## Al1 N1, Y on the Al site complexed with an Al vacancy defect, charge -2, spin 1/2, about Cs symmetry, nucleus: Al with 5 N at 1.86 to 2.23 Å, 1.86 Å from the atom with the most spin
DD-PBE0 on HSE06 geometries results
quadrupole coupling eQVzz/h of ²⁷Al: 8.88 MHz
net spin on the atom (in its Voronoi cell): -0.009 electrons